[r2SCAN+U] Ca4Mn2O7 (No. 64), (001) surface, terminated by O over Ca2MnO2: local magnetic moment of the topmost Mn atoms = 3.08 μ_B